Computed values

According to GW (G0W0@r²SCAN), In3Ga3P4As2 (space group C222) (2 + 2 superlattice) has a calculated band gap E_g of 1.4 eV.
According to AM05, ordered Ga2Se2Te0.5S0.5 (space group Imm2) (1 + 1 superlattice) has a calculated band gap E_g of 1.7 eV.
In experiments on KTa0.5Nb0.5O3 (alloy), the band gap is 3.6 eV. At the RS-DDH level, ordered KTa0.5Nb0.5O3 (space group R3m) (1 + 1 superlattice) shows a calculated band gap E_g of 3.8 eV.
At the LAK level, ordered HfTe0.5Se0.5 (space group Pmc2_1) shows a calculated band gap E_g of 0.0 eV.
At the DD-r²SCANH level, SnPbO2 (space group Pmn2_1) (2 + 2 superlattice) shows a calculated band gap E_g of 2.5 eV.
At the DFT (PBEsol) level, MoWPt4Pd4 (space group P2/m) (1 + 1 superlattice) shows a calculated band gap E_g of 0.0 eV.
According to DFT (r2SCAN), TaNi3AlGa (space group Pmmm) (2 + 2 superlattice) has a calculated band gap E_g of 0.0 eV.
At the HSE12 level, TaTeSe3 (space group Ama2) shows a calculated band gap E_g of 0.0 eV.
At the hybrid DFT (HSE06) level, NaAgCu2Zr2S6 (space group Amm2) (1 + 1 superlattice) shows a calculated band gap E_g of 1.4 eV.
According to hybrid DFT (HSE06), CaYPd4Si2P2 (space group P4mm) (1 + 1 superlattice) has a calculated band gap E_g of 0.0 eV.
At the DFT-LDA level, an isolated sheet of Co2AsTe2 (two layers, parallel, Te over Te) shows a calculated band gap E_g of 0.0 eV.
According to HSE06+D3, YLuH2ClI3 (space group P3m1) (2 + 2 superlattice) has a calculated band gap E_g of 3.9 eV.